First-principles data

Within r2SCAN, rhombohedral Al₂In₃AsSb₄ in R3m, no. 160 (-1% (0001) biaxial strain) is found to have a unit-cell parameter a of 4.422 Å, a cell parameter along the c axis of 54.95 Å, a volumetric mass density of 5.141 g/cc, an avg. NN distance rNN of 2.673 Å, a shortest In–neighbor distance in the first coordination shell of 2.687 Å and a maximum first-shell bond length around indium of 2.829 Å. trigonal InHgRbF₆ in P312, no. 149 (with the lattice vectors of RbHgScF₆) was studied in HSE06, where its calculated minimum direct band gap equals 5.038 eV. rhombohedral SnCdPb₃S₅ in R3m, no. 160 was studied in PBEsol, where its polycrystalline shear modulus in the Voigt-Reuss-Hill approximation equals 27.67 GPa, its isotropic Young's modulus in the Voigt–Reuss–Hill (VRH) scheme equals 72.62 GPa, its elastic constant C11 equals 97.00 GPa, its elastic constant C12 equals 46.53 GPa and its elastic constant C13 equals 50.28 GPa. cubic GaZnRhIr in F4̄3m, no. 216 (under biaxial strain of +3% in the (110) plane, other dimensions fixed) was studied in MACE-MPA-0 (machine-learned potential), where its lowest Γ-point phonon frequency excluding acoustic modes (imaginary reported as negative) equals 125.8 1/cm. Li5PO in P4/mmm was studied in r2SCAN, where its volume equals 11 A^3/atom. Within rVV10, orthorhombic CuBSSe in I2₁2₁2₁, no. 24 is found to have a calculated bandgap of 1.6 eV. tetragonal CaMgTe₂ in P4/mmm, no. 123 was studied in PBEsol, where its polycrystalline shear modulus in the Voigt-Reuss-Hill approximation equals 27.35 GPa, its isotropic Young's modulus in the Voigt–Reuss–Hill (VRH) scheme equals 68.04 GPa, its elastic constant C11 equals 79.79 GPa, its elastic constant C12 equals 34.05 GPa and its elastic constant C13 equals 18.89 GPa. tetragonal NbLaMg₂O₆ in I4/m, no. 87 was studied in HSE06, where its calculated bandgap equals 2.7 eV. monoclinic PtRuCa₂O₆ in C2/m, no. 12 was studied in PBEsol+DMFT, where its largest persistent d-electron local moment in the paramagnet equals 1.675 μB and its maximum short-time (τ = 0) d-shell moment equals 2.050 μB. ordered chalcopyrite zinc tin diphosphide was studied in HSE06, where its calculated bandgap equals 1.7 eV. Experiment gives it a band gap of 1.45 eV (chalcopyrite, 300 K, direct, undoped). Within r2SCAN, trigonal Ce₂N₂Se in P3̄m1, no. 164 (-1% (0001) biaxial strain) is found to have a volume of 18 A^3/atom. rhombohedral ordered Mg₀.₅Cd₀.₅Se in R3m, no. 160 was studied in r2SCAN, where its volume equals 28 A^3/atom. Within r²SCAN+D4, tetragonal CuNaC₂ in P4/mmm, no. 123 (-2% (110) biaxial strain) (remark: without LO-TO splitting) is found to have a highest optical phonon frequency at Γ of 2073 1/cm. Within r²SCAN+SOC, rhombohedral NiPdO₂ in R3̄m, no. 166 (-0.5% (0001) biaxial strain) is found to have a volume of 10 A^3/atom. Within PBEsol+SOC, rhombohedral NiCo₃Ta₂ in R3̄m, no. 166 (remark: doubtful: it includes the strain energy of another functional's geometry) is found to have a TaCo₂–TaNi₂ mixing energy (Fd3̄m endmembers as reference) of -19.59 meV atom⁻¹. orthorhombic stannic selenide in Fdd2, no. 43 was studied in r2SCAN, where its lowest Γ-point phonon frequency excluding acoustic modes (imaginary reported as negative) equals 14.56 1/cm. trigonal Al₂CuNiCo in P3m1, no. 156 was studied in LAK, where its volume equals 13 A^3/atom. tetragonal Al₃ZnBa in I4̄m2, no. 119 was studied in r²SCAN-L, where its enthalpy of formation equals -0.3 eV atom⁻¹. Nb2CrFe in Fm-3m was studied in WC (remark: doubtful), where its ⟨vF⟩ equals 2.773 10⁵ m/s. tetragonal Ru₄NbY₃ in P4/mmm, no. 123 was studied in PBEsol, where its enthalpy of formation equals -0.3 eV atom⁻¹. Within r2SCAN, TlRbBi2S4 in C2 is found to have a calculated minimum direct band gap of 1.209 eV. Within r2SCAN, tetragonal RuW₂ in P4/mmm, no. 123 (with the lattice vectors of Ta₂Ru) is found to have a calculated bandgap of 0.0 eV. orthorhombic InSc₂YN₄ in Cmmm, no. 65 (+0.5% (001) biaxial strain) was studied in r2SCAN (remark: without LO-TO splitting), where its highest optical phonon frequency at Γ equals 628 1/cm. orthorhombic ordered PbS₀.₇₅Te₀.₂₅ in Amm2, no. 38 was studied in r2SCAN, where its enthalpy of formation equals -0.6 eV atom⁻¹.